| Crystal | Symmetry | System | Method | Remark | Result |
|---|---|---|---|---|---|
| cubic zinc telluride (ZnTe) | F-43m | (111) intrinsic stacking fault, ε⊥ = −3% (tension positive), energies as enthalpies at the resulting constant normal stress | DFT-r2SCAN | - | dilatation normal to the fault plane 0.05 Å; −eΔφ across the fault, going toward the cation face (φ = electrostatic potential) -0.024 eV |
| the intrinsic stacking fault on (111) in a random fcc Ag0.917Cu0.083 alloy | - | without segregation | DFT-r2SCAN | rough | normal expansion of the fault 0.04 Å |
| cubic titanium carbide (TiC) | Fm-3m | (111) coherent twin boundary with an anion twin plane | DFT-r2SCAN | rough | dilatation normal to the fault plane 0.19 Å |
| hexagonal gallium phosphide (GaP) | P63mc | (0001) I2 intrinsic stacking fault | DFT-r2SCAN | - | dilatation normal to the fault plane -0.034 Å; −eΔφ across the fault, going toward the cation face (φ = electrostatic potential) 0.007 eV |
| intrinsic SF on (111) in a disordered face-centred cubic Ag0.75Zn0.25 alloy | - | in the absence of segregation | DFT-r2SCAN | rough | normal expansion of the fault 0.03 Å |
| intrinsic SF on (111) in a disordered face-centred cubic Cu0.917Al0.083 alloy | - | in the absence of segregation | DFT-r2SCAN | rough | normal expansion of the fault 0.00 Å |
| intrinsic SF on (111) in random-alloy ZB CdTe0.833Se0.167 | - | in the absence of segregation | DFT-r2SCAN | - | normal expansion of the fault 0.014 Å |
| intrinsic SF on (111) in a disordered face-centred cubic Cu0.833Ni0.167 alloy | - | in the absence of segregation | DFT-r2SCAN | rough | normal expansion of the fault 0.02 Å |
| AlN | P63mc | inversion domain boundary of the type IDB* on (10-10), under 2% tensile biaxial strain in the plane | DFT-r2SCAN | - | dilatation normal to the fault plane 0.019 Å |
| cubic cadmium telluride (CdTe) | F-43m | (111) intrinsic stacking fault, 10×10²⁰ h⁺/cm³ in the valence band | DFT-r2SCAN | - | dilatation normal to the fault plane 0.024 Å |
| midpoint of 1/3[1-100] slip on (0001) in random hcp Ru0.833Mo0.167 | - | in the absence of segregation | DFT-r2SCAN | rough | normal expansion of the fault 0.10 Å |
| hexagonal silicon carbide (SiC) | P63mc | single Shockley fault with Zhdanov notation (4,2) on (0001), 6H polytype, Zhdanov notation read towards the Si face, 3% tensile strain normal to the plane, work against the constant normal stress included | DFT-r2SCAN | - | dilatation normal to the fault plane 0.00 Å; −eΔφ across the fault, going toward the cation face (φ = electrostatic potential) 0.000 eV |
| cubic indium phosphide (InP) | F-43m | CTB on (111), rotation twin, hole density of 10×10²⁰ /cm³ in the valence band | DFT-r2SCAN | - | dilatation normal to the fault plane 0.012 Å |
| cubic gallium antimonide (GaSb) | F-43m | (111) intrinsic stacking fault, normal strain of +3% across the plane (positive = tensile), σ⊥ held at the resulting value and its work included | DFT-r2SCAN | - | dilatation normal to the fault plane 0.018 Å; −eΔφ across the fault, going toward the cation face (φ = electrostatic potential) -0.019 eV |
| hexagonal titanium (Ti) | P63/mmc | I1-type BSF on (0001), 2% in-plane biaxial tension (strain) | DFT-r2SCAN | rough | dilatation normal to the fault plane 0.06 Å |
| Ru | Fm-3m | coherent twin boundary on (111), under 3% tensile strain along the plane's normal, counting the work against that constant stress | DFT-r2SCAN | rough | dilatation normal to the fault plane -0.04 Å |
| hexagonal zinc sulphide (ZnS) | P63mc | inversion domain boundary described by Holt's model, with (10-10) boundary plane,, laterally displaced from the ideal structure | DFT-r2SCAN | - | dilatation normal to the fault plane 0.276 Å |
| cubic germanium (Ge) | Fd-3m | (111) intrinsic stacking fault, using a short periodic cell | DFT-r2SCAN | - | dilatation normal to the fault plane 0.037 Å |
| the I2 stacking fault on (0001) in a random wurtzite Zn0.833Mg0.167O alloy | - | without segregation | DFT-r2SCAN | - | normal expansion of the fault 0.035 Å |
| CdS | P63mc | inclusion of four cubically stacked layers on (0001), both faces together | DFT-r2SCAN | - | dilatation normal to the fault plane 0.022 Å; −eΔφ across the fault, going toward the cation face (φ = electrostatic potential) -0.157 eV |
| intrinsic SF on (111) in a disordered face-centred cubic Cu0.25Au0.75 alloy | - | in the absence of segregation | DFT-r2SCAN | rough | normal expansion of the fault 0.04 Å |
| hexagonal boron nitride (BN) | P63mc | prismatic stacking fault (PSF) on the (11-20) plane, R = 1/2[1-101] | DFT-r2SCAN | - | dilatation normal to the fault plane 0.108 Å |
| cubic gallium arsenide (GaAs) | F-43m | anti-phase boundary on the (110) plane, offset in-plane from the ideal structure, free-electron density ne = 10×10²⁰/cm³ | DFT-r2SCAN | - | dilatation normal to the fault plane 0.077 Å |
| cubic copper (Cu) | Fm-3m | (111) intrinsic stacking fault, 2% in-plane biaxial tension (strain) | DFT-r2SCAN | rough | dilatation normal to the fault plane 0.01 Å |